Simulation summary

- P3 Pd3 Sr2 (Immm, No. 71), r2SCAN structure, axes a < b < c: r2SCAN + Boltzmann transport with a constant mean free path (remark: not checked against measurements) transverse orbital magnetoresistance Δρ/ρ at Bλ = 100 T nm (averaged over three axes) 4.6 %, transverse orbital magnetoresistance Δρ/ρ at Bλ = 1000 T nm (averaged over three axes) 100 %, orbital magnetoresistance with field parallel to current (average of three axes, B times mean free path = 100 T nm) 1.7 %, orbital magnetoresistance with field parallel to current (average of three axes, B times mean free path = 1000 T nm) 30 %
- Be1 Pd2 (I4/mmm, No. 139), r2SCAN structure: HSE06 + Boltzmann transport with a constant mean free path (remark: not checked against measurements) transverse orbital magnetoresistance Δρ/ρ at Bλ = 100 T nm (averaged over three axes) 0.30 %, transverse orbital magnetoresistance Δρ/ρ at Bλ = 1000 T nm (averaged over three axes) 13 %, orbital magnetoresistance with field parallel to current (average of three axes, B times mean free path = 100 T nm) 0.12 %, orbital magnetoresistance with field parallel to current (average of three axes, B times mean free path = 1000 T nm) 3.9 %
- α-ZrSi, r2SCAN structure, axes b < c < a: r2SCAN + Boltzmann transport with a constant mean free path (remark: not checked against measurements) transverse orbital magnetoresistance Δρ/ρ at Bλ = 100 T nm (averaged over three axes) 4.1 %, transverse orbital magnetoresistance Δρ/ρ at Bλ = 1000 T nm (averaged over three axes) 120 %, orbital magnetoresistance with field parallel to current (average of three axes, B times mean free path = 100 T nm) 1.8 %, orbital magnetoresistance with field parallel to current (average of three axes, B times mean free path = 1000 T nm) 35 %
- La1 Ni1 Sn1 (Pnma, No. 62), r2SCAN structure, axes b < c < a: PBEsol + Boltzmann transport with a constant mean free path (remark: not checked against measurements) transverse orbital magnetoresistance Δρ/ρ at Bλ = 100 T nm (averaged over three axes) 2.7 %, transverse orbital magnetoresistance Δρ/ρ at Bλ = 1000 T nm (averaged over three axes) 64 %, orbital magnetoresistance with field parallel to current (average of three axes, B times mean free path = 100 T nm) 1.4 %, orbital magnetoresistance with field parallel to current (average of three axes, B times mean free path = 1000 T nm) 27 %